DFT results

PdLaGe2Si in I4mm, biaxially strained by +1% in the (100) plane; DFT-HSE06; volume per atom: 19.6 Å³ per atom
Sn2Pb2SeSTe2 in Pm; DFT (LDA); volume per atom: 28.1 Å³ per atom
Cu2TeCl6 in R-3; r²SCAN+D3(BJ) (remark: without LO-TO splitting); top zone-centre optical mode: 269 cm⁻¹
MgZnCd2STe3 in Pm; DFT-r2SCAN; E_f: -0.74 eV per atom